Relaxed structures from a DFT study of AlH3(N(CH3)3) adsorbed on Ir(111) precovered with 6.8 Cl per nm²

They can include metastable forms and reference structures, such as a clean host or a free molecule. Learned potentials proposed many of the starting structures, and made any amorphous part.

A slab (AlC3Cl7H12Ir96N), relaxed in rev-vdW-DF2 with the first 64 atoms held:
120
Lattice="10.9144 0 0 -5.4572 9.4522 0 0 0 30" pbc="T T F"
Ir 1.364 0.788 6
Ir 4.093 0.788 6
Ir 6.822 0.788 6
Ir 9.55 0.788 6
Ir 0 3.151 6
Ir 2.729 3.151 6
Ir 5.457 3.151 6
Ir 8.186 3.151 6
Ir -1.364 5.514 6
Ir 1.364 5.514 6
Ir 4.093 5.514 6
Ir 6.822 5.514 6
Ir -2.729 7.877 6
Ir 0 7.877 6
Ir 2.729 7.877 6
Ir 5.457 7.877 6
Ir 0 0 8.228
Ir 2.729 0 8.228
Ir 5.457 0 8.228
Ir 8.186 0 8.228
Ir -1.364 2.363 8.228
Ir 1.364 2.363 8.228
Ir 4.093 2.363 8.228
Ir 6.822 2.363 8.228
Ir -2.729 4.726 8.228
Ir 0 4.726 8.228
Ir 2.729 4.726 8.228
Ir 5.457 4.726 8.228
Ir -4.093 7.089 8.228
Ir -1.364 7.089 8.228
Ir 1.364 7.089 8.228
Ir 4.093 7.089 8.228
Ir 0 1.575 10.456
Ir 2.729 1.575 10.456
Ir 5.457 1.575 10.456
Ir 8.186 1.575 10.456
Ir -1.364 3.938 10.456
Ir 1.364 3.938 10.456
Ir 4.093 3.938 10.456
Ir 6.822 3.938 10.456
Ir -2.729 6.301 10.456
Ir 0 6.301 10.456
Ir 2.729 6.301 10.456
Ir 5.457 6.301 10.456
Ir -4.093 8.665 10.456
Ir -1.364 8.665 10.456
Ir 1.364 8.665 10.456
Ir 4.093 8.665 10.456
Ir 1.364 0.788 12.684
Ir 4.093 0.788 12.684
Ir 6.822 0.788 12.684
Ir 9.55 0.788 12.684
Ir 0 3.151 12.684
Ir 2.729 3.151 12.684
Ir 5.457 3.151 12.684
Ir 8.186 3.151 12.684
Ir -1.364 5.514 12.684
Ir 1.364 5.514 12.684
Ir 4.093 5.514 12.684
Ir 6.822 5.514 12.684
Ir -2.729 7.877 12.684
Ir 0 7.877 12.684
Ir 2.729 7.877 12.684
Ir 5.457 7.877 12.684
Ir -1.34 2.349 14.906
Ir 4.076 2.349 14.909
Ir 6.827 2.349 14.883
Ir 1.37 2.378 14.887
Ir -2.713 4.728 14.883
Ir 0.01 4.729 14.949
Ir 2.731 4.727 14.946
Ir 5.455 4.727 14.88
Ir -4.089 7.111 14.909
Ir -1.357 7.087 14.946
Ir 1.371 7.085 14.915
Ir 4.093 7.087 14.946
Ir -2.71 9.441 14.887
Ir 0.005 9.447 14.946
Ir 2.731 9.442 14.949
Ir 5.447 9.44 14.887
Ir -0.001 1.576 17.035
Ir 2.742 1.578 17.04
Ir 6.829 3.934 16.988
Ir -4.088 8.651 17.04
Ir 5.452 1.577 17.091
Ir 8.208 1.577 17.088
Ir -1.355 3.918 17.088
Ir 4.105 3.913 17.087
Ir -2.733 6.305 17.091
Ir 5.486 6.303 17.087
Ir -1.355 8.659 17.147
Ir 1.372 3.935 17.157
Ir -0.045 6.269 17.171
Ir 2.801 6.26 17.167
Ir 1.37 8.72 17.17
Ir 4.1 8.659 17.157
H -0.301 6.12 18.782
H 3.072 6.103 18.775
H 1.37 9.017 18.781
Cl 1.367 0.785 18.938
Al 1.391 7.074 19.046
Cl 8.686 2.862 19.148
Cl 4.963 2.861 19.152
Cl 6.826 6.086 19.152
Cl 1.379 3.898 19.537
Cl -1.393 8.681 19.528
Cl 4.134 8.67 19.538
N 1.377 7.081 21.057
H 0.155 5.342 21.23
H 2.592 5.34 21.246
H -0.741 6.897 21.217
H 3.492 6.894 21.245
H 0.479 9.007 21.218
H 2.274 9.006 21.235
C 0.156 6.381 21.579
C 2.589 6.379 21.595
C 1.373 8.487 21.581
H 0.187 6.408 22.68
H 2.543 6.406 22.695
H 1.363 8.445 22.681

A slab (AlC3Cl7H12Ir96N), relaxed in rev-vdW-DF2 with the first 64 atoms held:
120
Lattice="10.9144 0 0 -5.4572 9.4522 0 0 0 30" pbc="T T F"
Ir 1.364 0.788 6
Ir 4.093 0.788 6
Ir 6.822 0.788 6
Ir 9.55 0.788 6
Ir 0 3.151 6
Ir 2.729 3.151 6
Ir 5.457 3.151 6
Ir 8.186 3.151 6
Ir -1.364 5.514 6
Ir 1.364 5.514 6
Ir 4.093 5.514 6
Ir 6.822 5.514 6
Ir -2.729 7.877 6
Ir 0 7.877 6
Ir 2.729 7.877 6
Ir 5.457 7.877 6
Ir 0 0 8.228
Ir 2.729 0 8.228
Ir 5.457 0 8.228
Ir 8.186 0 8.228
Ir -1.364 2.363 8.228
Ir 1.364 2.363 8.228
Ir 4.093 2.363 8.228
Ir 6.822 2.363 8.228
Ir -2.729 4.726 8.228
Ir 0 4.726 8.228
Ir 2.729 4.726 8.228
Ir 5.457 4.726 8.228
Ir -4.093 7.089 8.228
Ir -1.364 7.089 8.228
Ir 1.364 7.089 8.228
Ir 4.093 7.089 8.228
Ir 0 1.575 10.456
Ir 2.729 1.575 10.456
Ir 5.457 1.575 10.456
Ir 8.186 1.575 10.456
Ir -1.364 3.938 10.456
Ir 1.364 3.938 10.456
Ir 4.093 3.938 10.456
Ir 6.822 3.938 10.456
Ir -2.729 6.301 10.456
Ir 0 6.301 10.456
Ir 2.729 6.301 10.456
Ir 5.457 6.301 10.456
Ir -4.093 8.665 10.456
Ir -1.364 8.665 10.456
Ir 1.364 8.665 10.456
Ir 4.093 8.665 10.456
Ir 1.364 0.788 12.684
Ir 4.093 0.788 12.684
Ir 6.822 0.788 12.684
Ir 9.55 0.788 12.684
Ir 0 3.151 12.684
Ir 2.729 3.151 12.684
Ir 5.457 3.151 12.684
Ir 8.186 3.151 12.684
Ir -1.364 5.514 12.684
Ir 1.364 5.514 12.684
Ir 4.093 5.514 12.684
Ir 6.822 5.514 12.684
Ir -2.729 7.877 12.684
Ir 0 7.877 12.684
Ir 2.729 7.877 12.684
Ir 5.457 7.877 12.684
Ir 10.908 0.005 14.946
Ir 1.388 2.35 14.908
Ir 9.55 2.343 14.889
Ir 4.094 2.376 14.898
Ir 6.804 2.36 14.944
Ir -2.707 4.715 14.893
Ir 0.014 4.743 14.895
Ir 2.72 4.725 14.941
Ir 5.441 4.728 14.898
Ir 1.366 7.095 14.928
Ir 4.106 7.091 14.928
Ir 6.813 7.101 14.901
Ir -2.735 9.44 14.9
Ir 0.013 9.443 14.884
Ir 2.726 9.448 14.911
Ir -1.362 7.097 14.952
Ir 2.719 1.58 17.047
Ir -1.375 3.935 17.038
Ir 0.009 1.556 17.072
Ir 5.473 1.588 17.066
Ir 8.18 1.604 17.12
Ir 1.385 3.939 17.075
Ir 6.83 3.912 17.065
Ir -2.708 6.299 17.064
Ir 2.727 6.289 17.095
Ir 5.445 6.295 17.057
Ir -1.369 8.641 17.063
Ir 4.091 3.942 17.168
Ir -0.012 6.292 17.159
Ir 1.331 8.645 17.167
Ir 4.142 8.641 17.208
Ir -4.084 8.659 17.169
H 2.675 6.165 18.677
H 4.519 8.517 18.794
H 0.959 8.579 18.772
Cl 4.145 0.77 18.981
Cl 0.106 3.076 19.014
Cl 6.905 5.445 18.999
Al 2.729 9.085 19.159
Cl 4.035 3.906 19.525
Cl -0.261 6.298 19.52
Cl -4.027 8.696 19.545
Cl 8.011 1.763 19.738
H 4.012 6.638 20.508
H 2.245 6.331 20.593
N 2.826 8.334 21.03
C 3.087 6.862 21.053
H 0.72 8.091 21.204
H 4.888 8.83 21.235
H 6.803 0.235 21.748
C 1.534 8.607 21.732
H 9.21 0.632 21.827
C 3.942 9.007 21.765
H 3.194 6.538 22.102
H 1.602 8.228 22.764
H 4.002 8.581 22.779

A slab (AlC3Cl7H12Ir96N), relaxed in rev-vdW-DF2 with the first 64 atoms held:
120
Lattice="10.9144 0 0 -5.4572 9.4522 0 0 0 32.5" pbc="T T F"
Ir 1.364 0.788 6
Ir 4.093 0.788 6
Ir 6.822 0.788 6
Ir 9.55 0.788 6
Ir 0 3.151 6
Ir 2.729 3.151 6
Ir 5.457 3.151 6
Ir 8.186 3.151 6
Ir -1.364 5.514 6
Ir 1.364 5.514 6
Ir 4.093 5.514 6
Ir 6.822 5.514 6
Ir -2.729 7.877 6
Ir 0 7.877 6
Ir 2.729 7.877 6
Ir 5.457 7.877 6
Ir 0 0 8.228
Ir 2.729 0 8.228
Ir 5.457 0 8.228
Ir 8.186 0 8.228
Ir -1.364 2.363 8.228
Ir 1.364 2.363 8.228
Ir 4.093 2.363 8.228
Ir 6.822 2.363 8.228
Ir -2.729 4.726 8.228
Ir 0 4.726 8.228
Ir 2.729 4.726 8.228
Ir 5.457 4.726 8.228
Ir -4.093 7.089 8.228
Ir -1.364 7.089 8.228
Ir 1.364 7.089 8.228
Ir 4.093 7.089 8.228
Ir 0 1.575 10.456
Ir 2.729 1.575 10.456
Ir 5.457 1.575 10.456
Ir 8.186 1.575 10.456
Ir -1.364 3.938 10.456
Ir 1.364 3.938 10.456
Ir 4.093 3.938 10.456
Ir 6.822 3.938 10.456
Ir -2.729 6.301 10.456
Ir 0 6.301 10.456
Ir 2.729 6.301 10.456
Ir 5.457 6.301 10.456
Ir -4.093 8.665 10.456
Ir -1.364 8.665 10.456
Ir 1.364 8.665 10.456
Ir 4.093 8.665 10.456
Ir 1.364 0.788 12.684
Ir 4.093 0.788 12.684
Ir 6.822 0.788 12.684
Ir 9.55 0.788 12.684
Ir 0 3.151 12.684
Ir 2.729 3.151 12.684
Ir 5.457 3.151 12.684
Ir 8.186 3.151 12.684
Ir -1.364 5.514 12.684
Ir 1.364 5.514 12.684
Ir 4.093 5.514 12.684
Ir 6.822 5.514 12.684
Ir -2.729 7.877 12.684
Ir 0 7.877 12.684
Ir 2.729 7.877 12.684
Ir 5.457 7.877 12.684
Ir 2.731 0.009 14.903
Ir 6.841 2.348 14.907
Ir -1.362 2.358 14.877
Ir 4.086 2.356 14.903
Ir 0.004 4.726 14.877
Ir 2.754 4.712 14.906
Ir 5.457 4.737 14.9
Ir 8.16 4.741 14.942
Ir -1.342 7.08 14.907
Ir 1.366 7.101 14.905
Ir 6.812 7.084 14.9
Ir -5.434 9.436 14.904
Ir 2.718 9.442 14.904
Ir 5.444 0.007 14.957
Ir 1.354 2.368 14.958
Ir 4.082 7.094 14.96
Ir 0.008 1.598 17.082
Ir 5.459 1.557 17.079
Ir 8.182 1.593 17.064
Ir -1.368 3.938 17.067
Ir 1.347 3.918 17.081
Ir 4.082 3.948 17.056
Ir 6.865 3.95 17.094
Ir -2.715 6.261 17.09
Ir -0.019 6.294 17.064
Ir 2.746 6.31 17.079
Ir 4.094 8.643 17.078
Ir -4.107 8.671 17.052
Ir -1.349 8.672 17.08
Ir 2.718 1.582 17.16
Ir 5.454 6.304 17.16
Ir 1.356 8.669 17.155
Cl 9.581 0.755 18.996
Cl 5.499 3.13 18.986
Cl 1.376 5.5 18.995
Cl -2.679 7.873 18.983
Cl 2.542 1.685 19.48
Cl 5.277 6.419 19.479
Cl 1.171 8.778 19.472
H -2.212 4.841 19.968
H -0.494 3.168 20.13
H 7.994 2.622 20.722
C -2.011 5.116 21.022
H -1.205 5.862 21.057
C -0.364 3.356 21.212
H 0.458 4.069 21.357
H -2.92 5.545 21.465
H -0.112 2.417 21.722
C 8.223 2.914 21.762
N -1.604 3.92 21.79
H 7.325 3.342 22.226
H 8.533 2.028 22.331
H -0.051 5.57 23.447
Al -1.206 4.484 23.739
H -2.652 5.045 24.169
H -0.743 3.066 24.341

A slab (AlC3Cl7H12Ir96N), relaxed in rev-vdW-DF2 with the first 64 atoms held:
120
Lattice="10.9144 0 0 -5.4572 9.4522 0 0 0 32.5" pbc="T T F"
Ir 1.364 0.788 6
Ir 4.093 0.788 6
Ir 6.822 0.788 6
Ir 9.55 0.788 6
Ir 0 3.151 6
Ir 2.729 3.151 6
Ir 5.457 3.151 6
Ir 8.186 3.151 6
Ir -1.364 5.514 6
Ir 1.364 5.514 6
Ir 4.093 5.514 6
Ir 6.822 5.514 6
Ir -2.729 7.877 6
Ir 0 7.877 6
Ir 2.729 7.877 6
Ir 5.457 7.877 6
Ir 0 0 8.228
Ir 2.729 0 8.228
Ir 5.457 0 8.228
Ir 8.186 0 8.228
Ir -1.364 2.363 8.228
Ir 1.364 2.363 8.228
Ir 4.093 2.363 8.228
Ir 6.822 2.363 8.228
Ir -2.729 4.726 8.228
Ir 0 4.726 8.228
Ir 2.729 4.726 8.228
Ir 5.457 4.726 8.228
Ir -4.093 7.089 8.228
Ir -1.364 7.089 8.228
Ir 1.364 7.089 8.228
Ir 4.093 7.089 8.228
Ir 0 1.575 10.456
Ir 2.729 1.575 10.456
Ir 5.457 1.575 10.456
Ir 8.186 1.575 10.456
Ir -1.364 3.938 10.456
Ir 1.364 3.938 10.456
Ir 4.093 3.938 10.456
Ir 6.822 3.938 10.456
Ir -2.729 6.301 10.456
Ir 0 6.301 10.456
Ir 2.729 6.301 10.456
Ir 5.457 6.301 10.456
Ir -4.093 8.665 10.456
Ir -1.364 8.665 10.456
Ir 1.364 8.665 10.456
Ir 4.093 8.665 10.456
Ir 1.364 0.788 12.684
Ir 4.093 0.788 12.684
Ir 6.822 0.788 12.684
Ir 9.55 0.788 12.684
Ir 0 3.151 12.684
Ir 2.729 3.151 12.684
Ir 5.457 3.151 12.684
Ir 8.186 3.151 12.684
Ir -1.364 5.514 12.684
Ir 1.364 5.514 12.684
Ir 4.093 5.514 12.684
Ir 6.822 5.514 12.684
Ir -2.729 7.877 12.684
Ir 0 7.877 12.684
Ir 2.729 7.877 12.684
Ir 5.457 7.877 12.684
Ir -0.004 0.009 14.931
Ir 8.195 0.017 14.916
Ir -1.364 2.364 14.878
Ir 1.396 2.354 14.907
Ir 4.097 2.385 14.901
Ir 6.795 2.359 14.906
Ir -2.712 4.713 14.921
Ir 0.01 4.724 14.881
Ir -4.073 7.07 14.916
Ir -1.361 7.115 14.9
Ir 1.353 7.076 14.912
Ir 4.106 7.077 14.892
Ir -2.741 9.445 14.905
Ir 0.022 9.445 14.903
Ir 2.733 4.74 14.969
Ir 5.47 4.737 14.976
Ir -1.351 3.926 17.018
Ir 4.098 8.703 17.044
Ir 0.012 1.543 17.087
Ir 2.716 1.581 17.07
Ir 5.466 1.575 17.054
Ir 8.176 1.567 17.11
Ir 1.396 3.942 17.085
Ir 6.83 3.918 17.119
Ir -2.689 6.297 17.089
Ir -0.002 6.309 17.095
Ir 2.718 6.295 17.101
Ir 5.498 6.298 17.111
Ir -4.08 8.656 17.107
Ir -1.36 8.661 17.054
Ir 1.364 8.662 17.077
Ir 4.102 3.964 17.169
Cl 4.086 0.764 19.005
Cl 0.062 3.088 18.983
Cl 5.983 7.625 19.145
Cl 2.411 7.752 19.101
Cl 7.539 2.753 19.168
Cl -1.361 6.269 19.174
Cl 4.118 4.117 19.501
H 1.842 1.532 20.854
H 1.817 4.467 20.919
H 0.171 4.672 21.61
C 1.246 4.665 21.836
H -0.64 2.015 21.901
Al 0.929 1.75 22.164
H 3.524 3.343 22.18
H 1.542 5.652 22.234
N 1.529 3.605 22.834
C 2.986 3.558 23.112
H 1.322 0.871 23.457
H 3.328 4.525 23.518
H 3.185 2.761 23.839
H -0.287 3.929 23.866
C 0.788 3.898 24.084
H 1.107 4.87 24.497
H 0.984 3.104 24.815
